DFT results

r2SCAN predicts that Zr4Ru7P6 (Im-3m) has an unscreened Drude plasma frequency ħω_p of 1.85 eV, an energy of the lowest-lying plasmon of 21.31 eV, a solar absorptance of an opaque sample of 48 %, a daylight transmittance of a 10 nm film of 19 % and an average interband ε₂ between 800 and 2500 nm of 19.

r2SCAN gives Sc3CoIn3Ge2 (P-62m) an EFG tensor eigenvalue Vzz for Sc of -0.72 ×10²¹ V/m², an asymmetry parameter of the electric field gradient at Sc of 0.72, an unsigned quadrupole coupling constant (QCC) of Sc of 3.84 MHz, a highest Sc NQR frequency of 0.777 MHz, an EFG tensor eigenvalue Vzz for Co of 3.00 ×10²¹ V/m² and an asymmetry parameter of the electric field gradient at Co of 0.00.